- AlInGa4P4As2 (Cm), (010) surface, 5.9 Å film: DFT-r2SCAN CBM depth below vacuum 5.1 eV
- W₂MoGeSi₅ (Fmm2, No. 42), neutral vacant Si site (Va_{Si}) (next to 3 Ge, 3 Mo, 2 Si and 2 W), 27-site supercell, all Δμ = 0 relative to the elemental phases: PET-OMat-S (machine-learned potential) energy of formation 1.8 eV
- rock-salt HfC (001), film thickness 6.9 Å: DFT-PBEsol specific surface energy 2.0 J/m2 [lab value: HfC (phase not stated): mean surface energy 1.825 J/m² (1773 K, multiphase equilibrium)]
- MnBi₂Te₄ (R3̄m, No. 166): optB88-vdW formation energy -0.2 eV per atom
- V₂CP MAX phase (112̄0) (P6₃/mmc, No. 194), film thickness 6.1 Å: PET-OMat-S (machine-learned potential) specific surface energy 2.3 J/m2
- Ge₂Sb₂S₅ (P3̄m1, No. 164): rev-vdW-DF2 (remark: doubtful) hole effective mass m_h* harmonically averaged over directions 0.415 m0
- Al₄Sb₃P (P4̄2m, No. 111), neutral P-on-Al antisite (P_{Al}), 32-atom supercell at -1% equibiaxial strain parallel to (001), pure elements as reservoirs: PET-OMat-S (machine-learned potential) energy of formation 1.7 eV
- HfTiC₂ (101̄0) (R3̄m, No. 166), film thickness 5.5 Å: DFT (LDA) calculated electronic band gap 0.0 eV